First-principles data

## H loss from cyclo[CCHCHCHCHCH]* to the surface, giving cyclo[CCCHCHCHCH]* + H*, on Ru(101̄1)
rev-vdW-DF2 results
remark: this method missed its lab check
reaction barrier measured from the adsorbed reactant: 0.48 eV

## the reaction Co(CH3CH(CH2)NC(CH3)NCH(CH3)CH3)* → Co* + CH3CH(CH2)NC(CH3)NCH(CH3)CH3* on Co(0001)
optB88-vdW//rev-vdW-DF2 results
remark: the same calculation in rev-vdW-DF2 missed its lab check
reaction barrier measured from the adsorbed reactant: 1.00 eV

## CHC(CH)CH* → CHCCH* + CH* on the Si-terminated (101̄1) surface of hexagonal MoSi₂
r2SCAN+rVV10//rev-vdW-DF2 results
remark: the same calculation in rev-vdW-DF2 missed its lab check; the surface itself rearranges
reaction barrier measured from the adsorbed reactant: 1.48 eV

## dissociation of SiOC(CF₃)(CHC(CF₃)(O))* into hfac* and Si* on Ir(111), hfac: hexafluoroacetylacetonate
optB88-vdW//rev-vdW-DF2 results
remark: the same calculation in rev-vdW-DF2 missed its lab check
reaction barrier measured from the adsorbed reactant: 0.65 eV

## the reaction Cu(P(CH3)3)(acac)* → Cu(CH3C(O)CHC(CH2)O)(P(CH3)3)* + H* on Al-terminated θ-CuAl2(001), acac: acetylacetonate
RPBE//rev-vdW-DF2 results
remark: a bond is so stretched that an adsorbate may be little more than its pieces; a reactant or product has no intact minimum
reaction barrier measured from the adsorbed reactant: 1.77 eV

## CH₃C(O)CC(CH₃)O(a) → CH₃C(O)CC(CH₂)O(a) + H(a) on the Mo(110) facet
r2SCAN+rVV10//rev-vdW-DF2 results
remark: the same calculation in rev-vdW-DF2 missed its lab check
reaction barrier measured from the adsorbed reactant: 0.61 eV

## CH₂OH(ads) → CHOH(ads) + H(ads) on Si-terminated IrSi(011) (axes b < a < c)
optB88-vdW//rev-vdW-DF2 results
remark: the same calculation in rev-vdW-DF2 missed its lab check
reaction barrier measured from the adsorbed reactant: 0.60 eV

## elementary step SiCl₂I* + * → SiCl₂* + I* on NbSi₂(101̄2) with Si termination
r2SCAN+rVV10//rev-vdW-DF2 results
remark: the same calculation in rev-vdW-DF2 missed its lab check
reaction barrier measured from the adsorbed reactant: 0.07 eV

## elementary step Al(Me-amd)(C₂H₅)₂* → Al(C₂H₅)₂* + Me-amd* on the Al/Rh-terminated RhAl (110) facet, Me-amd: N,N'-dimethylacetamidinate
RPBE//rev-vdW-DF2 results
remark: only an estimate, as no saddle converged; the reactant is unbound in this method, so this means little
reaction barrier measured from the adsorbed reactant: 0.08 eV

## the reaction Ti(N(CH3)2)3(Cp)* → Ti(CH3NCH2)(N(CH3)2)2(Cp)* + H* on Al-terminated Al3Ti(110)
r2SCAN+rVV10//rev-vdW-DF2 results
remark: the same calculation in rev-vdW-DF2 missed its lab check
reaction barrier measured from the adsorbed reactant: 1.27 eV
Ea,app (from the gas-phase reactant): 0.08 eV

## reaction CH* → C* + H* on Ni/Si-terminated NiSi(111) precovered with 7.8 Si per nm², 1.16 nm² of surface per periodic cell
r2SCAN+rVV10//rev-vdW-DF2 results
remark: the same calculation in rev-vdW-DF2 missed its lab check on clean surfaces' barriers; the surface itself rearranges
reaction barrier measured from the adsorbed reactant: 2.02 eV
activation energy of the reverse reaction from the separately adsorbed products: 1.56 eV

## N₂* -> 2 N* on Si-terminated CoSi₂(111)
optB88-vdW//rev-vdW-DF2 results
remark: the same calculation in rev-vdW-DF2 missed its lab check; the surface itself rearranges; a much lower path may exist
reaction barrier measured from the adsorbed reactant: 2.13 eV
Ea,app (from the gas-phase reactant): 2.00 eV